First-principles data

SnNi4SiO8 (F-43m) by MACE-MPA-0 (machine-learned potential) => isotropic aggregate VS 3.542 km/s, θD from elastic constants 537.4 K
Cd2ZnPd3Y3 (Amm2) by PET-MAD-S 1.6 (machine-learned potential) => isotropic aggregate VS 1.887 km/s, θD from elastic constants 229.0 K
GaInAl2Cu4O8 (C2/m) by SevenNet-l3i5 (machine-learned potential) => isotropic aggregate VS 3.214 km/s, θD from elastic constants 476.2 K
ordered In0.5Al0.5Se (Cc) by PBEsol => isotropic aggregate VS 1.752 km/s, θD from elastic constants 196.4 K
V3InO6 (R3) by MACE-MPA-0 (machine-learned potential) => isotropic aggregate VS 3.276 km/s, θD from elastic constants 490.4 K
CdRbKCl2Br2 (Cmcm) by PET-OMAD-S+D3(BJ) (machine-learned potential) => isotropic aggregate VS 1.424 km/s, θD from elastic constants 153.1 K
In3AlZn4La4 (Pm) by MACE-MPA-0 (machine-learned potential) => isotropic aggregate VS 2.110 km/s, θD from elastic constants 238.6 K
Al2Ag5CuNi2 (Pm) by MACE-MPA-0 (machine-learned potential) => isotropic aggregate VS 1.927 km/s, θD from elastic constants 258.3 K
PtCu3Ni4Co2 (C2) by PET-OMat-S (machine-learned potential) => isotropic aggregate VS 2.701 km/s, θD from elastic constants 397.5 K
Mn3Fe2Ge3 (Fmmm) by rVV10 => isotropic aggregate VS 3.375 km/s, θD from elastic constants 488.4 K
Cu3Ni2Pt (P3m1) by PBEsol => isotropic aggregate VS 2.691 km/s, θD from elastic constants 393.5 K
BaLi2SiSTe3 (Cm) by PBEsol => isotropic aggregate VS 1.768 km/s, θD from elastic constants 193.0 K
Rh3LiNa2S6 (R-3) by PET-OMat-S (machine-learned potential) => isotropic aggregate VS 2.772 km/s, θD from elastic constants 354.0 K
Pd4La3SrAs4 (C2/m) by SevenNet-0 (machine-learned potential) => isotropic aggregate VS 1.769 km/s, θD from elastic constants 208.7 K
Al2Ir3Mn (P-3m1) by PBEsol => isotropic aggregate VS 2.910 km/s, θD from elastic constants 407.1 K
InGaAsP (P1) by r2SCAN => isotropic aggregate VS 2.467 km/s, θD from elastic constants 279.4 K
Ba7SrS8 (P-6m2) by MACE-MPA-0 (machine-learned potential) => isotropic aggregate VS 2.209 km/s, θD from elastic constants 228.9 K
BaSrRh2Co2Sn4 (Imma) by PET-OMat-S (machine-learned potential) => isotropic aggregate VS 1.926 km/s, θD from elastic constants 228.5 K
Ni4Co4Ti3Sc (Cm) by SevenNet-l3i5 (machine-learned potential) => isotropic aggregate VS 2.887 km/s, θD from elastic constants 414.5 K
Pb2Co3Ir3Mn3Si (Imm2) by MACE-MPA-0 (machine-learned potential) (remark: doubtful: it relaxed to a cell whose proportions differ from the given one's by over 8%) => isotropic aggregate VS 2.029 km/s, θD from elastic constants 277.6 K
NiCoCa4O6 (C2/m) by rigid-ion Morse (force field) (remark: doubtful: it relaxed to a cell whose proportions differ from the given one's by over 8%) => isotropic aggregate VS 3.481 km/s, θD from elastic constants 496.1 K
Ru4Nb4CN3 (I4mm) by r2SCAN => isotropic aggregate VS 4.143 km/s, θD from elastic constants 598.8 K
PdRbCsH4 (P-4n2) by SevenNet-l3i5 (machine-learned potential) => isotropic aggregate VS 1.072 km/s, θD from elastic constants 124.6 K
ordered Si0.25Ge0.75C (Amm2) by PET-OMat-S (machine-learned potential) => isotropic aggregate VS 5.035 km/s, θD from elastic constants 716.2 K
Cu10NiCo5 (Amm2) by EAM (force field) => isotropic aggregate VS 2.612 km/s, θD from elastic constants 384.3 K
Ag3CuPd6Sb2 (Cm) by PET-OMAD-S (machine-learned potential) => isotropic aggregate VS 1.946 km/s, θD from elastic constants 260.2 K
NiPd4Ag3 (Fmmm) by MACE-MPA-0 (machine-learned potential) => isotropic aggregate VS 1.886 km/s, θD from elastic constants 251.7 K
Sn4AuAg3Sb4 (P-43m) by MACE-MPA-0 (machine-learned potential) => isotropic aggregate VS 0.661 km/s, θD from elastic constants 74.71 K
AlScY4O9 (P2_1/c) by r2SCAN => isotropic aggregate VS 3.628 km/s, θD from elastic constants 498.8 K
Ni5Pd4Fe4 (I4/m) by PBEsol => isotropic aggregate VS 2.751 km/s, θD from elastic constants 399.8 K
Hg3Zn3Se4Te2 (Cm) by Stillinger-Weber (force field) => isotropic aggregate VS 1.823 km/s, θD from elastic constants 202.3 K
Al2Co3Cu (P4/mmm) by PBEsol => isotropic aggregate VS 3.809 km/s, θD from elastic constants 565.6 K